1. Nb1 S2 Se1 Sn1 Te1 [#8]: r2SCAN+D3(BJ) (remark: doubtful: the cell and its end members may not have kept one structure) enthalpy of mixing ΔH$_{mix}$ from the Pm end members NbSnS$_3$Se and NbSnTe$_3$Se 30.64 meV atom⁻¹
2. Nb2Sn2Te5SSe2 [Cm]: PET-OMat-S (machine-learned potential) (remark: doubtful: it includes the strain energy of another functional's geometry) enthalpy of mixing ΔH$_{mix}$ from the Pm end members NbSnS$_3$Se and NbSnTe$_3$Se -0.986 meV atom⁻¹